Simulation summary

Sc4TiVNi6 (space group C2/m), at 10 GPa / BEEF-vdW / mean atomic volume 14.1 A^3/atom